| compound | space group | case | functional | remark | result |
|---|---|---|---|---|---|
| BeZn3S4 | P-43m | - | hybrid DFT (HSE06) | - | electron effective mass m* 0.24 m₀ |
| (100)-oriented MoV5 surface | #12 | 11.0 Å film | DFT (r2SCAN) | - | surface energy σ 3.00 J m-2 |
| CdCrO6I | #149 | - | N12-SX | not the ground state | theoretical max. energy gap near EF 2.329 eV; theoretical energy gap between occupied and unoccupied states 2.329 eV; largest local magnetic moment (spin contribution) 2.720 Bohr magnetons |
| Y2InP | R-3m | - | r2SCAN+SOC | - | volume 26.3 Å^3/atom |